DFT results

At the HSE06 level, a Si dangling bond (backed by three C) with B in place of the Si near the interface of SiO2 on the polar faces of 4H-SiC (model 3) (0.7 Å into the 4H-SiC from interface 1, the Si face, (0001), of 4H-SiC against SiO2) (remark: one site in one model; shallow levels aren't counted) shows a most stable defect charge state at the valence-band edge of 4H-SiC of 0.00 e and a q at EF = E_CBM (4H-SiC) of -1 e.